First-principles data

r2SCAN ΔSCF on r2SCAN+rVV10 geometries run on hydroxylated α-Al2O3(0001) (15.3 bridging OH/nm²), W atom (in Cl3W; bonded to 3 Cl, and to 3 O of the surface) of the adsorbed product of the step O-H* + O-WCl4* → (O)2WCl3* + HCl (earlier: WCl5 binds at O-H and loses Cl as HCl), adsorbed at a surface density of 0.73 × 10¹⁴ per cm² (remark: not checked against measurements; the product may have lower forms; about the mean of a spin-split line; less sure for a transition metal in a compound) finished: initial-state part of the W 4f7/2 shift (relative to W bonded to 6 F in gaseous WF6) = -5.14 eV